Computed values

beta-silicon carbide, N interstitial (N_{i}), total spin moment of 1 μB in the +2 charge state and 0 μB in the +1 charge state
functional: HSE
remark: the spin is unsure; such values missed their lab check
free-to-bound emission linewidth at 0 K (electron capture in charge state +2): 0.44 eV

monoclinic zirconia, C substitutional on O (C_{O}), O site in a shell of 3 Zr, mean radius 2.09 Å, charge states +6 and +5 with net moments of 0 μB and 1 μB respectively
functional: DD-r²SCAN
remark: it has rearranged away from the named sites; one charge is never the lowest (negative U); an unsure charge correction; such values missed their lab check
free-to-bound emission linewidth at 0 K (electron capture in charge state +6): 0.45 eV

monoclinic HfO2 in P21/c, S on O's site next to interstitial H, on the O site with 3 Hf neighbours at a mean 2.08 Å, net spin 1 μB at charge 0 and 0 μB at charge -1
functional: DD-r²SCAN
remark: one charge is never the lowest (negative U); the host also self-traps holes; such values missed their lab check
photoluminescence linewidth at 0 K for recombination of a valence-band hole with the defect in charge state -1: 0.50 eV

diamond cubic Si in Fd-3m, Sb on Si's site next to Sb on Si's site, net spin 0 μB at charge +2 and 1 μB at charge +1
functional: HSE
remark: the pair isn't bound at some charges; depends on the cell's size; such values missed their lab check
free-to-bound emission linewidth at 0 K (electron capture in charge state +2): 0.04 eV
photoluminescence linewidth at 0 K for recombination of a valence-band hole with the defect in charge state +1: 0.04 eV

cubic yttrium oxide in #206, Sb substitutional on Y (Sb_{Y}), Y site in a shell of 6 O, mean radius 2.28 Å, charge states -2 and -3 with net moments of 0 μB and 1 μB respectively
functional: r²SCAN
remark: it has rearranged away from the named sites; one charge is never the lowest (negative U); one vibration describes it poorly; one charge would lose its carrier to a band; the host also self-traps holes; such values missed their lab check
photoluminescence linewidth at 0 K for recombination of a valence-band hole with the defect in charge state -3: 0.42 eV

sinoite (disilicon dinitride oxide), Ni substitutional on Si (Ni_{Si}), total spin moment of 5 μB in the +1 charge state and 4 μB in the 0 charge state
functional: DD-r²SCAN
remark: the spin is unsure; such values missed their lab check
free-to-bound emission linewidth at 0 K (electron capture in charge state +1): 0.64 eV

alpha-alumina, Mo substitutional on Al (Mo_{Al}), total spin moment of 2 μB in the +1 charge state and 3 μB in the 0 charge state
functional: DD-r²SCAN
remark: such values missed their lab check
free-to-bound emission linewidth at 0 K (electron capture in charge state +1): 0.79 eV
photoluminescence linewidth at 0 K for recombination of a valence-band hole with the defect in charge state 0: 0.77 eV

CdTe (cadmium telluride), Pd substitutional on Cd (Pd_{Cd}), total spin moment of 2 μB in the 0 charge state and 1 μB in the -1 charge state
functional: HISS
remark: such values missed their lab check
free-to-bound emission linewidth at 0 K (electron capture in charge state 0): 0.11 eV
photoluminescence linewidth at 0 K for recombination of a valence-band hole with the defect in charge state -1: 0.11 eV

quartz (silica) in #154, defect pair of a C substitutional on O and an O vacancy (C_{O}–V_{O}), total spin moment of 0 μB in the +2 charge state and 1 μB in the +1 charge state
functional: HISS
remark: an unsure charge correction; such values missed their lab check
free-to-bound emission linewidth at 0 K (electron capture in charge state +2): 0.69 eV

c-indium oxide, defect pair of a F substitutional on O and an In vacancy (F_{O}–V_{In}), In site in a shell of 6 O, mean radius 2.19 Å, charge states +1 and 0 with net moments of 1 μB and 0 μB respectively
functional: HISS
remark: one charge is never the lowest (negative U); the host also self-traps holes; such values missed their lab check
photoluminescence linewidth at 0 K for recombination of a valence-band hole with the defect in charge state 0: 0.55 eV

zircon-type ZrSiO4, O vacancy (V_{O}), μ_tot(q = -1) = 1 μB, μ_tot(q = -2) = 0 μB, q = -1 in a metastable atomic configuration
functional: DD-r²SCAN
remark: the spin is unsure; a lower electronic state was found; such values missed their lab check
photoluminescence linewidth at 0 K for recombination of a valence-band hole with the defect in charge state -2: 0.52 eV

AlN (aluminum nitride), Pd substitutional on Al (Pd_{Al}), total spin moment of 1 μB in the +2 charge state and 2 μB in the +1 charge state
functional: HSE
remark: such values missed their lab check
free-to-bound emission linewidth at 0 K (electron capture in charge state +2): 0.51 eV

wurtzite ZnO in P63mc, As on O's site, net spin 1 μB at charge 0 and 0 μB at charge -1
functional: DD-r²SCAN
remark: such values missed their lab check
photoluminescence linewidth at 0 K for recombination of a valence-band hole with the defect in charge state -1: 0.38 eV

rhombohedral lanthanum aluminate, bismuth atom occupying an aluminum lattice site, spin-polarized, total moment 1 μB at charge state +1 and 0 μB at charge state 0
functional: HSE
remark: one charge is never the lowest (negative U); such values missed their lab check
free-to-bound emission linewidth at 0 K (electron capture in charge state +1): 0.44 eV
photoluminescence linewidth at 0 K for recombination of a valence-band hole with the defect in charge state 0: 0.48 eV

HfZrO4 in Pc, N on O's site, on the O site with 2 Hf + 2 Zr neighbours at a mean 2.19 Å, net spin 0 μB at charge +5 and 1 μB at charge +4, in a metastable form at charge +5
functional: HSE
remark: it has rearranged away from the named sites; one charge is never the lowest (negative U); an unsure charge correction; a lower structure may be missing; such values missed their lab check
free-to-bound emission linewidth at 0 K (electron capture in charge state +5): 0.58 eV

InGaZnO4 (IGZO) in #10, defect pair of a Hf substitutional on In and a Ga vacancy (Hf_{In}–V_{Ga}), cation-ordered, 6-fold O-coordinated In site at a mean 2.19 Å, total moment 0 μB (charge +2) and 1 μB (charge +1), metastable at charges +2 and +1
functional: r²SCAN
remark: the same atoms are lower as another defect; the spin is unsure; may be a broken-symmetry spin state; such values missed their lab check
free-to-bound emission linewidth at 0 K (electron capture in charge state +2): 0.37 eV